| crystal | space group | case | functional | density of states within about 0.2 eV of the Fermi energy [states/eV per atom] |
|---|---|---|---|---|
| Sc4AsTe4 | C2/m | (010) surface, 4.0 Å film | r2SCAN+SOC | 0.582 |